{"compound": "H substituting for one Si atom at a depth of 5.0 Å in Si/Ti-terminated TiSi(210)", "system": "axes b < c < a, H sits at the side of the vacancy, whose formation is included", "method": "rev-vdW-DF2", "height of H relative to the top atomic plane of the clean surface [Å]": -4.73, "deviation of the hydrogen atom from the regular lattice position [Å]": 1.04, "shortest H–Ti distance [Å]": 1.87, "Bader net atomic charge Q(H) [e]": -0.60, "maximum host-atom displacement [Å]": 0.21}
{"compound": "H in place of one Pd atom 2.3 Å below the Pd(111) surface", "system": "H sits at the side of the vacancy, whose formation is included", "method": "rev-vdW-DF2", "height of H relative to the top atomic plane of the clean surface [Å]": -0.83, "deviation of the hydrogen atom from the regular lattice position [Å]": 1.43, "shortest H–Pd distance [Å]": 1.78, "Bader net atomic charge Q(H) [e]": 0.00, "maximum host-atom displacement [Å]": 0.07}
{"compound": "TS for inward diffusion of H at Cu(100)", "system": "the weakest-bound atom of a 15.4 H atoms/nm² adlayer (9 per cell), others kept on the surface, between its most stable site within 2.15 Å below the surface and that 2.15–4.3 Å deep", "method": "rev-vdW-DF2", "remark": "the saddle leads to a state with another adatom moved", "height of H relative to the top atomic plane of the clean surface [Å]": -2.93, "shortest H–Cu distance [Å]": 1.61, "distance between H and its nearest H neighbour in the adsorbed layer [Å]": 4.25, "Bader net atomic charge Q(H) [e]": -0.22}
{"compound": "substitutional H atom in the top layer of Pt(111)", "system": "side-of-vacancy site for H, vacancy formation energy included", "method": "rev-vdW-DF2", "height of H relative to the top atomic plane of the clean surface [Å]": 0.82, "deviation of the hydrogen atom from the regular lattice position [Å]": 1.97, "shortest H–Pt distance [Å]": 1.75, "Bader net atomic charge Q(H) [e]": -0.03, "maximum host-atom displacement [Å]": 0.09}
{"compound": "H on one Si site 0.3 Å below the Si-terminated C49-TiSi2(021) surface", "system": "axes a < c < b, H sits at the side of the vacancy, whose formation is included", "method": "rev-vdW-DF2", "remark": "the real surface would probably be partly covered by its own adatoms", "height of H relative to the top atomic plane of the clean surface [Å]": 0.34, "deviation of the hydrogen atom from the regular lattice position [Å]": 2.40, "shortest H–Si distance [Å]": 1.64, "shortest H–Ti distance [Å]": 1.96, "Bader net atomic charge Q(H) [e]": -0.58, "maximum host-atom displacement [Å]": 0.10}
{"compound": "subsurface interstitial H beneath the ferromagnetic Co(0001) surface", "system": "hydrogen overlayer of 10.5 atoms/nm² (5 per cell), most loosely bound atom at its most stable interstitial site 2.15–4.3 Å deep, others left adsorbed", "method": "rev-vdW-DF2", "height of H relative to the top atomic plane of the clean surface [Å]": -2.96, "shortest H–Co distance [Å]": 1.78, "distance between H and its nearest H neighbour in the adsorbed layer [Å]": 4.65, "Bader net atomic charge Q(H) [e]": -0.24, "change in the slab's magnetic moment [μ_B]": -1.5}
{"compound": "H in place of one Ru atom 4.4 Å below the Ru(10-11) surface", "system": "H sits at the side of the vacancy, whose formation is included", "method": "rev-vdW-DF2", "height of H relative to the top atomic plane of the clean surface [Å]": -3.82, "deviation of the hydrogen atom from the regular lattice position [Å]": 1.13, "shortest H–Ru distance [Å]": 1.85, "Bader net atomic charge Q(H) [e]": -0.13, "maximum host-atom displacement [Å]": 0.05}
{"compound": "substitutional H impurity at a lattice site 4.0 Å beneath the (110) surface of Rh", "system": "side-of-vacancy site for H, vacancy formation energy included", "method": "rev-vdW-DF2", "height of H relative to the top atomic plane of the clean surface [Å]": -4.93, "deviation of the hydrogen atom from the regular lattice position [Å]": 1.18, "shortest H–Rh distance [Å]": 1.82, "Bader net atomic charge Q(H) [e]": -0.07, "maximum host-atom displacement [Å]": 0.09}
{"compound": "saddle-point geometry for H migrating into the stepped Ir(211) surface", "system": "the weakest-bound atom of a 15.1 H atoms/nm² adlayer (11 per cell), others kept on the surface, between its most stable site within 2.15 Å below the surface and that 2.15–4.3 Å deep", "method": "rev-vdW-DF2", "height of H relative to the top atomic plane of the clean surface [Å]": -2.75, "shortest H–Ir distance [Å]": 1.71, "distance between H and its nearest H neighbour in the adsorbed layer [Å]": 3.85, "Bader net atomic charge Q(H) [e]": -0.11}